{"formula": "amorphous oxide with a metal composition of In:Ga:Zn = 2:1:2", "case": "In atom (bonded to 5 O; 3.91 Å from the defect) at an O vacancy (charge 0; the missing O was bonded to 1 In, 1 Ga and 2 Zn; nearest metals Zn at 1.5 Å, Ga at 1.7 Å, In at 1.9 Å, Zn at 2.6 Å and Zn at 3.6 Å)", "xc": "DFT-r2SCAN", "remark": "such values missed their lab check, which had only other elements; a learned potential made the glass", "¹¹⁵In quadrupolar coupling constant C_Q [MHz]": -238, "asymmetry parameter of the nuclear quadrupole interaction": 0.58}
{"formula": "F_O defect in amorphous InGaZnO4 with a low mass density of 5.24 g cm⁻³", "case": "site mean, EF set to the CBM, μ values = ½E(F2) and ½E(O2)", "xc": "DD-PBE0", "remark": "a learned potential made the glass; not checked against measurements", "defect formation energy, q = +1 [eV]": -0.15}
{"formula": "beta-Ga2O3", "sg": "C2/m", "case": "Mg on Ga's site, in its lowest form at each charge", "xc": "HSEsol", "remark": "the supercell may bias an open shell's anisotropy; not checked against measurements", "change in formation energy per unit tensile biaxial strain in the (001) plane for charge state +1 with the Fermi level at the valence band maximum [meV/%]": -151, "dE^f/dε under [100] uniaxial tension, charge state +1, EF = EV [meV/%]": -60}
{"formula": "C2 adsorbed on Al-terminated Al3Ta(110)", "xc": "rev-vdW-DF2", "remark": "this method missed its lab check", "ΔE_form (ref. CH4(g) and H2(g)) [eV]": 3.96}
{"formula": "monolayer WSe2 capped with amorphous HfO2", "case": "model's 21 Hf atoms bonded to six O in the amorphous HfO2 in a stack", "xc": "PBEsol on HSE06+D3(BJ) geometries", "remark": "atoms' shifts narrowly missed their lab check; one small model of the interface; the frozen core made Hf's shifts 21% too large in test molecules", "⟨ΔEB⟩ of Hf 4f (initial state, zero at the mean line inside the amorphous HfO2) [eV]": -0.19, "lowest value of the initial-state Hf 4f core-level shift (CLS) with the mean line inside the a-HfO2 layer taken as zero [eV]": -0.69, "highest initial-state contribution to the hafnium 4f binding-energy shift relative to the mean line inside the a-HfO2 [eV]": 0.42}
{"formula": "surface reaction Si2H6* + I* → SiH3SiH2* + HI* on the Si-terminated TaSi2(10-12) surface", "xc": "RPBE//rev-vdW-DF2", "remark": "not checked against measurements; an adsorbate has partly split; the surface itself rearranges", "ΔE of reaction with adsorbates at infinite separation [eV]": 0.91}
{"formula": "amorphous Ga-Zn mixed oxide with a molar Ga-to-Zn ratio of 1:5", "case": "O atom (bonded to 1 Ga and 3 Zn; 2.90 Å from the defect) at interstitial H (charge -1; as H on metal; nearest metals Zn at 1.7 Å, Zn at 2.0 Å, Zn at 2.2 Å, Zn at 3.0 Å and Ga at 3.2 Å)", "xc": "DFT-r2SCAN", "remark": "such values missed their lab check; a learned potential made the glass; usually not the lowest form at this charge", "¹⁷O NMR quadrupolar coupling parameter C_Q [MHz]": 2.20, "asymmetry parameter of the nuclear quadrupole interaction": 0.75}
{"formula": "the reaction cyclo[C(C(C)(CH2))CHCHCCHCH]* + O* → cyclo[C(C(C)(CH))CHCHCCHCH]* + OH* on Ru(10-11)", "xc": "RPBE//rev-vdW-DF2", "remark": "not checked against measurements", "ΔE of reaction with adsorbates at infinite separation [eV]": 0.64}
{"formula": "wet-etch reaction in which aqueous HF2⁻ cleaves the Si-O bond of SiF3-OPO(OH)2 (a molecular model of phosphosilicate glass)", "case": "1 M etchant, 3 more waters treated explicitly, associative channel", "xc": "PBE0-D3(BJ)/SMD//B3LYP-D4", "remark": "this method missed its lab check", "ΔG of the product complex vs. separated reactants (25 °C) [kJ mol⁻¹]": -96.3}
{"formula": "Ce-substituted anatase TiO2 (1 Ce on Ti sites per 8 formula units)", "case": "stress-free, space group Cmm2, the ideal anatase cell's axes a ≤ b", "xc": "DFT (LDA)", "remark": "the same calculation in r2SCAN+rVV10 missed its lab check; functionals give different space groups; the cell is polar, so this may be a frozen ferroelectric's response", "frequency of the soft mode polarized along a [cm-1]": 61, "frequency of the soft mode polarized along b [cm-1]": 87, "soft-mode frequency along the c axis [cm-1]": 266, "relative weight of the soft mode in the phonon part of the permittivity (E ∥ a)": 0.35, "soft-mode share of the b-axis lattice permittivity": 0.12, "soft-mode share of the c-axis lattice permittivity": 0.12}
{"formula": "α-GeTe", "sg": "#160", "case": "nitrogen at the tellurium position (N_Te)", "xc": "DD-RSH-CAM", "remark": "this method missed its lab check", "most positive stable charge [e]": 0.00, "lowest stable defect charge state [e]": -1}
{"formula": "GaAl7N8", "sg": "#8", "case": "hydrogen at the nitrogen position (H_N), at the 4b lattice site of an ordered alloy, surrounded by 3 aluminum and 1 gallium atoms averaging 1.90 Å from the site", "xc": "r2SCAN with HSE06 band edges", "zero-phonon line for hole capture in charge state 0 [eV]": 2.89, "relaxation energy E_rel (hole capture, initial charge 0) [eV]": 1.07, "mean energy of the phonons coupled to hole capture by a centre of charge 0 [meV]": 81, "lower bound on the HR factor for hole capture at charge 0": 13.2, "classical hole capture barrier from the configuration coordinate diagram (initial charge 0) [eV]": 0.77, "PL band width W(300 K) for hole capture by the 0 state [eV]": 0.72}
{"formula": "surface reaction Si3H8* + Cl* → SiH3SiH2SiH2* + HCl* on the Si-terminated NbSi2(10-12) surface", "xc": "RPBE//rev-vdW-DF2", "remark": "a lower path, on which other bonds change too, may exist", "Ea relative to separately adsorbed reactants [eV]": 1.83}
{"formula": "gaseous WF5(OEt)", "case": "name: ethoxopentafluorotungsten", "xc": "ωB97M-V//ωB97X-D3(BJ)", "remark": "not checked against measurements", "ionization energy without geometry relaxation [eV]": 12.24, "electron affinity (vertical) [eV]": 2.00, "adiabatic electron affinity (AEA) [eV]": 2.55, "anion VDE [eV]": 3.18}
{"formula": "TiN (100), bare", "case": "MoO2Cl2 adsorbed on a full inhibitor layer of diethyl sulfide (bound by Et2S → C2H5S* + C2H5*; 2.2 per nm²), 1.78 nm² supercell, gas pressure 10 Pa", "xc": "transition-state theory on r2SCAN+rVV10", "remark": "not checked against measurements; with estimated vibrations", "log10 of the equilibrium site occupancy (fraction of sites) by the intact molecule at 400 °C, neglecting reactions": 0.0}
{"formula": "ZrSi2", "sg": "#63", "case": "0.2 at% Si above stoichiometry", "xc": "r2SCAN + dilute-defect thermodynamics", "remark": "this method missed its lab check on diffusion in compounds", "Ea,eff for V_Si-mediated diffusion along [001] at 300 °C (formation + migration) [eV]": 2.02, "apparent c-axis diffusion activation energy at 300 °C, Zr antisite–vacancy complex mechanism, formation plus migration [eV]": 8.64, "apparent activation energy for diffusion parallel to c by the Si interstitial mechanism at 300 °C, formation and migration energies combined [eV]": 3.33}